Calculated properties

1. tetragonal Ca5AgAu4 (P4/mmm): r2SCAN meta-GGA lightness in the CIE L*a*b* color space 76, CIELAB a* (+ red, − green) 4, b* coordinate in CIELAB colour space 5, C* (CIELAB color) 6
2. orthorhombic CaCuZn2 (Cmcm): r2SCAN meta-GGA lightness in the CIE L*a*b* color space 83, CIELAB a* (+ red, − green) 3, b* coordinate in CIELAB colour space 13, C* (CIELAB color) 13
3. monoclinic SrRhPdBi2 (P2_1/m): r2SCAN+rVV10 lightness in the CIE L*a*b* color space 75, CIELAB a* (+ red, − green) 3, b* coordinate in CIELAB colour space 9, C* (CIELAB color) 10
4. hexagonal LiPd (P-6m2): r2SCAN meta-GGA lightness in the CIE L*a*b* color space 81, CIELAB a* (+ red, − green) -1, b* coordinate in CIELAB colour space 4, C* (CIELAB color) 4
5. tetragonal LaMgRh2 (P4/mmm): r2SCAN meta-GGA lightness in the CIE L*a*b* color space 79, CIELAB a* (+ red, − green) -1, b* coordinate in CIELAB colour space 6, C* (CIELAB color) 7
6. hexagonal BaPt2 (P6/mmm): r2SCAN meta-GGA lightness in the CIE L*a*b* color space 74, CIELAB a* (+ red, − green) 1, b* coordinate in CIELAB colour space -2, C* (CIELAB color) 2
7. orthorhombic Mg6InGa2 (Immm): r2SCAN meta-GGA lightness in the CIE L*a*b* color space 90, CIELAB a* (+ red, − green) 0.00, b* coordinate in CIELAB colour space -2, C* (CIELAB color) 2
8. hexagonal Sc3NiPd2Ga3 (P-62m): r2SCAN meta-GGA lightness in the CIE L*a*b* color space 79, CIELAB a* (+ red, − green) -1, b* coordinate in CIELAB colour space 7, C* (CIELAB color) 7
9. cubic ZrPdPtAl (F-43m): r2SCAN meta-GGA lightness in the CIE L*a*b* color space 70, CIELAB a* (+ red, − green) -2, b* coordinate in CIELAB colour space 9, C* (CIELAB color) 10
10. YRuIr2B (P4/mmm): r2SCAN meta-GGA lightness in the CIE L*a*b* color space 75, CIELAB a* (+ red, − green) -3, b* coordinate in CIELAB colour space -4, C* (CIELAB color) 5
11. tetragonal Mg2PdSn2 (I4_1/amd): r2SCAN meta-GGA lightness in the CIE L*a*b* color space 81, CIELAB a* (+ red, − green) 1, b* coordinate in CIELAB colour space 1, C* (CIELAB color) 1
12. NbNi4In (Cmcm): r2SCAN meta-GGA lightness in the CIE L*a*b* color space 83, CIELAB a* (+ red, − green) 0.00, b* coordinate in CIELAB colour space 0.00, C* (CIELAB color) 1
13. orthorhombic Zr4GeP2 (Cmcm): r2SCAN meta-GGA lightness in the CIE L*a*b* color space 72, CIELAB a* (+ red, − green) 4, b* coordinate in CIELAB colour space 1, C* (CIELAB color) 4
14. monoclinic CaGaTeO5 (C2/c): r2SCAN meta-GGA lightness in the CIE L*a*b* color space 39, CIELAB a* (+ red, − green) 0.00, b* coordinate in CIELAB colour space -9, C* (CIELAB color) 9
15. monoclinic Sr2Cu2Ga3 (C2/m): r2SCAN meta-GGA lightness in the CIE L*a*b* color space 80, CIELAB a* (+ red, − green) -1, b* coordinate in CIELAB colour space 6, C* (CIELAB color) 6
16. Y2Al3Si2 (C2/m): r2SCAN meta-GGA lightness in the CIE L*a*b* color space 80, CIELAB a* (+ red, − green) 1, b* coordinate in CIELAB colour space -1, C* (CIELAB color) 1
17. Pd4Ag3Sn (I4/mmm): r2SCAN meta-GGA lightness in the CIE L*a*b* color space 80, CIELAB a* (+ red, − green) 1, b* coordinate in CIELAB colour space 4, C* (CIELAB color) 4
18. hexagonal ZrCu2Zn9 (P6/mmm): r2SCAN meta-GGA lightness in the CIE L*a*b* color space 86, CIELAB a* (+ red, − green) -2, b* coordinate in CIELAB colour space 1, C* (CIELAB color) 3
19. tetragonal Sc2RhIr (P4/mmm): r2SCAN meta-GGA lightness in the CIE L*a*b* color space 76, CIELAB a* (+ red, − green) 5, b* coordinate in CIELAB colour space 24, C* (CIELAB color) 24
20. hexagonal Ti3FeCu2Al3 (P-62m): r2SCAN meta-GGA lightness in the CIE L*a*b* color space 78, CIELAB a* (+ red, − green) 4, b* coordinate in CIELAB colour space 2, C* (CIELAB color) 5
21. Ca3Bi2O (Cmcm): r2SCAN+rVV10 lightness in the CIE L*a*b* color space 70, CIELAB a* (+ red, − green) -6, b* coordinate in CIELAB colour space 19, C* (CIELAB color) 20
22. hexagonal Y3Pt2AuZn3 (P-62m): r2SCAN meta-GGA lightness in the CIE L*a*b* color space 77, CIELAB a* (+ red, − green) -8, b* coordinate in CIELAB colour space -1, C* (CIELAB color) 8
23. hexagonal ZrCoP (P6_3/mmc): r2SCAN meta-GGA lightness in the CIE L*a*b* color space 71, CIELAB a* (+ red, − green) 3, b* coordinate in CIELAB colour space 6, C* (CIELAB color) 6
24. tetragonal MnPt5Cu2 (I4/mmm): r2SCAN meta-GGA lightness in the CIE L*a*b* color space 84, CIELAB a* (+ red, − green) 1, b* coordinate in CIELAB colour space 3, C* (CIELAB color) 3